O_i in the interfacial region of SiO2 on Si(001), 0.4 Å into the Si from interface 1, bonded to 2 Si at charge +2, bonded to 2 Si at charge -2 / HSE06 (remark: one site in one model; one charge is only metastable; includes a wider rearrangement of the stack; the defect moves or rebonds away from this site; its depth differs with its charge; this method missed its lab check; includes rebonding) / mass-weighted displacement ΔQ between the charge states (+2/0): 16.4 amu^½ Å
β-Si3N4 [P63/m], C on N's site next to a vacancy of N, on the N site with 3 Si neighbours at a mean 1.73 Å and the N site with 3 Si neighbours at a mean 1.74 Å, net spin 1 μB at charge -1 and 0 μB at charge -2, in a metastable form at charge -2 / HISS (remark: the pair isn't bound at some charges) / mass-weighted displacement ΔQ between the charge states (-1/-2): 2.55 amu^½ Å / largest displacement of an atom between the charge states (-1/-2): 0.36 Å
hafnium zirconate [Pc], pair made of a vacancy on the oxygen sublattice and a vacancy on the oxygen sublattice, Hf2Zr2-coordinated O site (⟨d⟩ 2.19 Å) and Hf2Zr2-coordinated O site (⟨d⟩ 2.19 Å), net magnetization 1 μB at charge +1, 0 μB at charge 0, charge +1 in a metastable form / DD-r2SCAN / mass-weighted displacement ΔQ between the charge states (+1/0): 2.70 amu^½ Å / largest displacement of an atom between the charge states (+1/0): 0.14 Å
zinc-blende GaAs [F-43m], interstitial Fe, net spin 4 μB at charge +2 and 3 μB at charge +1, in a metastable form at charge +2 / HISS / mass-weighted displacement ΔQ between the charge states (+2/+1): 1.78 amu^½ Å / largest displacement of an atom between the charge states (+2/+1): 0.10 Å
4H-carborundum, pair made of a carbon self-interstitial and a substitutional phosphorus impurity at the carbon site, C_h site, net magnetic moment 1 μB when the charge is 0 and 0 μB when it is -1 / r2SCAN / mass-weighted displacement ΔQ between the charge states (0/-1): 0.87 amu^½ Å / largest displacement of an atom between the charge states (0/-1): 0.10 Å
missing As atom near the interface of a HfO2 film on GaAs(110), 5.0 Å deep in GaAs, measured from interface 1 (upper (110) face of GaAs against HfO2), 4 Ga neighbours / HSE06 (remark: one site in one model; one charge is only metastable; this method missed its lab check) / mass-weighted displacement ΔQ between the charge states (+3/+1): 14.3 amu^½ Å
2H-aluminium nitride, substitutional rhenium impurity at the aluminum site, μ_tot(q = +4) = 0 μB, μ_tot(q = +3) = 1 μB / HISS (remark: an unsure charge correction) / mass-weighted displacement ΔQ between the charge states (+4/+3): 1.25 amu^½ Å / largest displacement of an atom between the charge states (+4/+3): 0.08 Å
sphalerite-type cadmium(II) telluride, substitutional titanium impurity at the cadmium site, μ_tot(q = +1) = 1 μB, μ_tot(q = 0) = 2 μB / HISS / mass-weighted displacement ΔQ between the charge states (+1/0): 3.31 amu^½ Å / largest displacement of an atom between the charge states (+1/0): 0.11 Å
carbon [Fd-3m], pair made of interstitial hydrogen and a substitutional arsenic impurity, total magnetic moment 1 μB for q = +1 and 0 μB for q = 0, metastable configuration at q = +1 / DD-r2SCAN (remark: the pair isn't bound at some charges) / mass-weighted displacement ΔQ between the charge states (+1/0): 1.00 amu^½ Å / largest displacement of an atom between the charge states (+1/0): 0.10 Å
N replacing O near the interface of an amorphous Al2O3 layer on amorphous InGaZn4O7, interface 1, depth 5.2 Å into a-Al2O3, 3 aluminum neighbors / HSE06 (remark: one site in one model; a metastable level; this method missed its lab check; includes rebonding) / mass-weighted displacement ΔQ between the charge states (+1/0): 6.8 amu^½ Å
alpha-gallium mononitride, pair made of a substitutional fluorine impurity at the nitrogen site and a substitutional beryllium impurity at the gallium site, μ_tot(q = 0) = 1 μB, μ_tot(q = -1) = 0 μB / DD-r2SCAN (remark: one charge is never the lowest (negative U)) / mass-weighted displacement ΔQ between the charge states (0/-1): 3.59 amu^½ Å / largest displacement of an atom between the charge states (0/-1): 0.31 Å
diamond-cubic Ge [Fd-3m], C on Ge's site next to C on Ge's site, net spin 0 μB at charge -2 and 1 μB at charge -3, in a metastable form at charge -2 / HISS (remark: the pair isn't bound at some charges) / mass-weighted displacement ΔQ between the charge states (-2/-3): 2.00 amu^½ Å / largest displacement of an atom between the charge states (-2/-3): 0.10 Å
cubic scandium sesquioxide, substitutional magnesium impurity at the scandium site, Sc sublattice position coordinated by 6 O atoms, mean separation 2.12 Å, total spin magnetization 1 μB (charge state 0), 0 μB (charge state -1), metastable state of the 0 defect / HISS (remark: the same atoms are lower as another defect) / mass-weighted displacement ΔQ between the charge states (0/-1): 2.25 amu^½ Å / largest displacement of an atom between the charge states (0/-1): 0.22 Å
cubic Y2O3 [Ia-3], Co on Y's site, on the Y site with 6 O neighbours at a mean 2.28 Å, net spin 3 μB at charge +1 and 4 μB at charge 0, in a metastable form at charge +1 / HSE06 (remark: the same atoms are lower as another defect) / mass-weighted displacement ΔQ between the charge states (+1/0): 2.83 amu^½ Å / largest displacement of an atom between the charge states (+1/0): 0.34 Å
monoclinic HfO2 [P21/c], Sn on Hf's site next to interstitial H, net spin 0 μB at charge -1 and 1 μB at charge -2, in a metastable form at charge -1 / r2SCAN (remark: one charge is never the lowest (negative U); the pair isn't bound at some charges) / mass-weighted displacement ΔQ between the charge states (-1/-2): 2.20 amu^½ Å / largest displacement of an atom between the charge states (-1/-2): 0.19 Å
interstitial hydrogen near the interface between amorphous Al2O3 and the underlying amorphous Si3N4, depth of 0.5 Å in amorphous Al2O3 from interface 2, 1 O neighbor(s) in charge state +1, 2 Al neighbor(s) in charge state -1 / HSE06 (remark: one site in one model; its depth differs with its charge; this method missed its lab check; includes rebonding) / mass-weighted displacement ΔQ between the charge states (+1/-1): 7.5 amu^½ Å
zincblende gallium monophosphide [F-43m], substitutional silver impurity at the gallium site, μ_tot(q = +1) = 3 μB, μ_tot(q = 0) = 2 μB / DD-r2SCAN (remark: the spin is unsure) / mass-weighted displacement ΔQ between the charge states (+1/0): 1.89 amu^½ Å / largest displacement of an atom between the charge states (+1/0): 0.07 Å
interstitial O near a-SiO2 on a-InGaZnO4, model 2, in a-InGaZnO4, 4.0 Å from interface 2, bonded to 2 In + 1 Zn for q = +1 and 2 In + 1 Zn for q = -2 / HSE06 (remark: one site in one model; the glass itself may hold the carrier; the defect moves or rebonds away from this site; not converged with the cell's size; this method missed its lab check; includes rebonding) / mass-weighted displacement ΔQ between the charge states (0/-2): 17.4 amu^½ Å
β-gallium sesquioxide [C2/m], substitutional bromine impurity at the oxygen site, O site with 3 Ga ligands, mean bond length 1.91 Å, net spin moment 1 μB when the charge is +2 and 0 μB when it is +1 / HISS (remark: one charge is never the lowest (negative U)) / mass-weighted displacement ΔQ between the charge states (+2/+1): 3.25 amu^½ Å / largest displacement of an atom between the charge states (+2/+1): 0.22 Å
c-elemental silicon, pair made of interstitial chlorine and a substitutional bismuth impurity, μ_tot(q = +2) = 0 μB, μ_tot(q = +1) = 1 μB / HSE06 (remark: one charge is never the lowest (negative U); the pair isn't bound at some charges) / mass-weighted displacement ΔQ between the charge states (+2/+1): 2.45 amu^½ Å / largest displacement of an atom between the charge states (+2/+1): 0.33 Å
α-quartz SiO2 [P3221], C on Si's site next to a vacancy of O, net spin 1 μB at charge +1 and 0 μB at charge 0, in a metastable form at charge +1 / HSE06 (remark: one charge is never the lowest (negative U)) / mass-weighted displacement ΔQ between the charge states (+1/0): 10.92 amu^½ Å / largest displacement of an atom between the charge states (+1/0): 0.98 Å
interstitial H near the interface of nitrided SiO2 on Si0.75Ge0.25(110) strained to Si, in Si0.75Ge0.25, 9.5 Å from interface 1, bonds to 2 Si in charge state +1, to 1 Si in charge state -1 / HSE06 (remark: one site in one model; this method missed its lab check; includes rebonding) / mass-weighted displacement ΔQ between the charge states (+1/-1): 5.9 amu^½ Å
O_i in the interfacial region of Si2N2O on Si(001), 0.3 Å into the Si from interface 2, bonded to 2 Si at charge 0, bonded to 2 Si at charge -2 / HSE06 (remark: one site in one model; one charge is only metastable; its rebonding leaves an atom further out short of a bond; the defect moves or rebonds away from this site; this method missed its lab check; includes rebonding) / mass-weighted displacement ΔQ between the charge states (0/-1): 21.7 amu^½ Å
alpha-aluminum(III) oxide, substitutional magnesium impurity at the aluminum site, μ_tot(q = 0) = 1 μB, μ_tot(q = -1) = 0 μB / DD-r2SCAN / mass-weighted displacement ΔQ between the charge states (0/-1): 1.72 amu^½ Å / largest displacement of an atom between the charge states (0/-1): 0.17 Å
InGaZnO4 [P2/m], Al on Ga's site next to interstitial F, with its cations ordered, net spin 1 μB at charge 0 and 0 μB at charge -1 / DD-r2SCAN / mass-weighted displacement ΔQ between the charge states (0/-1): 4.33 amu^½ Å / largest displacement of an atom between the charge states (0/-1): 0.41 Å
anatase titanium(IV) oxide [I41/amd], substitutional yttrium impurity at the titanium site, μ_tot(q = 0) = 1 μB, μ_tot(q = -1) = 0 μB / HISS (remark: the same atoms are lower as another defect) / mass-weighted displacement ΔQ between the charge states (0/-1): 3.10 amu^½ Å / largest displacement of an atom between the charge states (0/-1): 0.26 Å
tetragonal strontium titanium trioxide, substitutional cobalt impurity at the titanium site, total magnetic moment 3 μB for q = 0 and 4 μB for q = -1, metastable configuration at q = 0 / HSE06 (remark: depends on the cell's size; may include a distortion of the host itself) / mass-weighted displacement ΔQ between the charge states (0/-1): 2.74 amu^½ Å / largest displacement of an atom between the charge states (0/-1): 0.22 Å
hexagonal lanthanum sesquioxide [P-3m1], substitutional nitrogen impurity at the oxygen site, μ_tot(q = 0) = 1 μB, μ_tot(q = -1) = 0 μB / HSE06 / mass-weighted displacement ΔQ between the charge states (0/-1): 2.88 amu^½ Å / largest displacement of an atom between the charge states (0/-1): 0.08 Å
rutile germanium(IV) oxide, substitutional mercury impurity at the germanium site, μ_tot(q = +2) = 0 μB, μ_tot(q = +1) = 1 μB / HSE06 / mass-weighted displacement ΔQ between the charge states (+2/+1): 1.10 amu^½ Å / largest displacement of an atom between the charge states (+2/+1): 0.11 Å
silicon vacancy (V_Si) in the vicinity of the Si(001)-HfO2 interface, 1.6 Å into the Si from interface 2, the lower (001) face of Si against HfO2, at a site bonded to 4 Si / HSE06 (remark: one site in one model; one charge is only metastable; a nearby site is lower; a lower state of another sort isn't counted; the defect moves or rebonds away from this site; includes a wider rearrangement of the stack; not converged with the cell's size; this method missed its lab check; includes rebonding) / mass-weighted displacement ΔQ between the charge states (+1/0): 39.0 amu^½ Å
interstitial oxygen near the interface between amorphous HfO2 and the underlying amorphous Al2O3, in a-Al2O3, 0.3 Å from interface 2, bonded to 2 Al + 1 Hf for q = 0 and 2 Al + 1 Hf for q = -2 / HSE06 (remark: one site in one model; includes a wider rearrangement of the stack; the defect moves or rebonds away from this site; not converged with the cell's size; this method missed its lab check; includes rebonding) / mass-weighted displacement ΔQ between the charge states (0/-2): 23.3 amu^½ Å
monoclinic zirconium(IV) oxide [P21/c], interstitial nitrogen, μ_tot(q = -1) = 0 μB, μ_tot(q = -2) = 1 μB / DD-r2SCAN (remark: one charge is never the lowest (negative U)) / mass-weighted displacement ΔQ between the charge states (-1/-2): 7.28 amu^½ Å / largest displacement of an atom between the charge states (-1/-2): 1.23 Å